First-principles data

Q: What does r2SCAN-D4//ωB97X-D3(BJ) give for the gas-phase dissociative electron attachment e⁻ + SiMe3(StBu) → SiMe3⁻ + StBu (remark: not checked against measurements)?
A: The thermochemical threshold energy at 0 K is 2.95 eV.

Task: estimate the ωB97M-V//ωB97X-D3(BJ) result for the gas-phase dissociative ionization e⁻ + GaH(NMe3) → Ga(NMe3)⁺ + H + 2 e⁻ (remark: not checked against measurements).
Answer: thermochemical threshold energy at 0 K 7.59 eV

Q: What does r2SCAN-D4//ωB97X-D3(BJ) give for the gas-phase dissociative electron attachment e⁻ + TiCp(NMe2) → Ti(NMe2) + Cp⁻ (remark: not checked against measurements; a ground state's spin is unsure)?
A: The thermochemical threshold energy at 0 K is 2.51 eV.

Q: What does B2GP-PLYP-D3(BJ)//ωB97X-D3(BJ) give for the reaction Fe(NO)(g) + e⁻ → Fe(g) + NO⁺(g) + 2e⁻ (remark: not checked against measurements; a ground state's spin is unsure)?
A: The thermochemical threshold energy at 0 K is 9.97 eV.

Task: estimate the B2GP-PLYP-D3(BJ)//ωB97X-D3(BJ) result for the gas-phase dissociative ionization e⁻ + HfF4(thf) → HfF4 + THF⁺ + 2 e⁻ (thf: tetrahydrofuran) (remark: not checked against measurements).
Answer: thermochemical threshold energy at 0 K 10.45 eV

Task: estimate the CCSD(T)//ωB97X-D3(BJ) result for the gas-phase dissociative electron attachment e⁻ + AcOEt → OAc + C2H5⁻ (parent molecule: ethyl acetate) (remark: not checked against measurements).
Answer: thermochemical threshold energy at 0 K 4.04 eV

Q: What does ωB97M-V//ωB97X-D3(BJ) give for the reaction NiOCl(g) + e⁻ → NiO⁺(g) + Cl(g) + 2e⁻ (remark: not checked against measurements)?
A: The thermochemical threshold energy at 0 K is 12.67 eV.

Task: estimate the PBE0-D3(BJ)//ωB97X-D3(BJ) result for the gas-phase dissociative ionization e⁻ + MoCl4(NCMe)2 → MoCl4(NCMe)⁺ + MeCN + 2 e⁻ (NCMe: acetonitrile) (remark: not checked against measurements).
Answer: thermochemical threshold energy at 0 K 8.59 eV

Task: estimate the B2GP-PLYP-D3(BJ)//ωB97X-D3(BJ) result for the gas-phase ion-pair formation e⁻ + Hdmae → NMe2⁻ + CH2CH2OH⁺ (rearranged) + e⁻ (parent molecule: 2-dimethylaminoethanol) (remark: not checked against measurements).
Answer: thermochemical threshold energy at 0 K 9.22 eV

Task: estimate the ωB97M-V//ωB97X-D3(BJ) result for the gas-phase ion-pair formation e⁻ + Ti(OMe)2 → Ti(OMe)⁺ + OCH3⁻ + e⁻ (remark: not checked against measurements).
Answer: thermochemical threshold energy at 0 K 9.46 eV

Task: estimate the r2SCAN-D4//ωB97X-D3(BJ) result for the gas-phase dissociative ionization e⁻ + GeH2Et → GeH2 + C2H5⁺ + 2 e⁻ (remark: not checked against measurements).
Answer: thermochemical threshold energy at 0 K 10.30 eV

Q: What does B2GP-PLYP-D3(BJ)//ωB97X-D3(BJ) give for the gas-phase dissociative electron attachment e⁻ + IrCl2(NH2) → IrCl(NH2) + Cl⁻ (remark: not checked against measurements; includes a large, rough spin-orbit shift; a ground state's spin is unsure; spin-contaminated)?
A: The thermochemical threshold energy at 0 K is -0.17 eV.

Q: What does PBE0-D3(BJ)//ωB97X-D3(BJ) give for the electron-induced cleavage of a free SiF(NH2)3 molecule into neutral SiF(NH2)2, the NH2⁺ fragment ion and 2 outgoing electrons (remark: not checked against measurements)?
A: The thermochemical threshold energy at 0 K is 15.79 eV.

Q: What does ωB97M-V//ωB97X-D3(BJ) give for the gas-phase dissociative electron attachment e⁻ + GeCl2(NCMe) → GeCl2⁻ + MeCN (NCMe: acetonitrile) (remark: not checked against measurements)?
A: The thermochemical threshold energy at 0 K is -0.94 eV.

Q: What does r2SCAN-D4//ωB97X-D3(BJ) give for dissociative ionization of gaseous SiH(NCO) to SiH⁺ + NCO + 2e⁻ by electron impact (remark: not checked against measurements)?
A: The thermochemical threshold energy at 0 K is 12.81 eV.

Task: estimate the CCSD(T)//ωB97X-D3(BJ) result for the gas-phase dissociative ionization e⁻ + InEt2Cl → InEtCl⁺ + C2H5 + 2 e⁻ (remark: not checked against measurements).
Answer: thermochemical threshold energy at 0 K 9.29 eV

Task: estimate the ωB97M-V//ωB97X-D3(BJ) result for dissociative electron capture by gaseous IrClBr2 to give IrBr2⁻ and atomic chlorine (remark: not checked against measurements).
Answer: thermochemical threshold energy at 0 K -0.76 eV

Q: What does CCSD(T)//ωB97X-D3(BJ) give for the gas-phase dissociative ionization e⁻ + BH2(OMe) → BH2⁺ + OCH3 + 2 e⁻ (remark: not checked against measurements)?
A: The thermochemical threshold energy at 0 K is 14.24 eV.

Task: estimate the ωB97M-V//ωB97X-D3(BJ) result for the electron-attachment-induced cleavage of vapor-phase MgFCl into neutral MgCl and the atomic fluorine anion (remark: not checked against measurements).
Answer: thermochemical threshold energy at 0 K 2.66 eV

Q: What does ωB97M-V//ωB97X-D3(BJ) give for H⁺ ejection from gaseous CH2FCH=CH2 under electron impact (products: CHFCHCH2 + H⁺ + 2 e⁻) (parent molecule: 3-fluoropropene)?
A: The thermochemical threshold energy at 0 K is 16.98 eV.

Q: What does PBE0-D3(BJ)//ωB97X-D3(BJ) give for the gas-phase dissociative electron attachment e⁻ + SeH(iPr) → Se(iPr)⁻ + H (remark: not checked against measurements)?
A: The thermochemical threshold energy at 0 K is 1.35 eV.

Task: estimate the B2GP-PLYP-D3(BJ)//ωB97X-D3(BJ) result for Cl⁺ fragment ion production via e⁻ + PdCl2 → PdCl + Cl⁺ + 2e⁻ in the gas phase (remark: not checked against measurements).
Answer: thermochemical threshold energy at 0 K 15.00 eV

Task: estimate the B2GP-PLYP-D3(BJ)//ωB97X-D3(BJ) result for the gas-phase ion-pair formation e⁻ + InMeF(dmp) → InMeF⁻ + dmp⁺ (rearranged) + e⁻ (dmp: 3-dimethylaminopropyl) (remark: not checked against measurements).
Answer: thermochemical threshold energy at 0 K 6.38 eV

Task: estimate the B2GP-PLYP-D3(BJ)//ωB97X-D3(BJ) result for the gas-phase dissociative ionization e⁻ + GaH(OH2) → GaH⁺ + H2O + 2 e⁻ (remark: not checked against measurements).
Answer: thermochemical threshold energy at 0 K 8.61 eV